DFT results

solid C8H12Ge (SMILES C=[CH][Ge]([CH]=C)([CH]=C)[CH]=C), molecular crystal, space group Pbca, 8 formula units per primitive cell, hypothetical packing copied from the Si analogue; rev-vdW-DF2; mean Ge-C bond length: 1.950 Å; shortest intermolecular C-H contact: 2.78 Å; shortest intermolecular Ge-H contact: 3.35 Å; shortest intermolecular H-H contact: 2.36 Å